{"formula": "CrTiBr6", "sg": "P-31c", "case": "element: Cr", "xc": "PBEsol+U+V", "mean U by linear response [eV]": 5.67, "mean V to the ligands by linear response [eV]": 0.24, "d share of the valence-band top by PBEsol+U+V [%]": 9}
{"formula": "BaFe2O4", "sg": "Cmc21", "case": "element: Fe", "xc": "PBEsol+U+V", "mean U by linear response [eV]": 6.26, "mean V to the ligands by linear response [eV]": 1.48, "d share of the valence-band top by PBEsol+U+V [%]": 13}
{"formula": "Ba2Ti6O13", "sg": "C2/m", "case": "element: Ti", "xc": "PBEsol+U+V", "mean U by linear response [eV]": 5.93, "mean V to the ligands by linear response [eV]": 1.24, "d share of the valence-band top by PBEsol+U+V [%]": 72}
{"formula": "cubic spinel CoFe2O4", "case": "element: Fe", "xc": "PBEsol+U+V", "mean U by linear response [eV]": 5.72, "mean V to the ligands by linear response [eV]": 0.86, "d share of the valence-band top by PBEsol+U+V [%]": 20}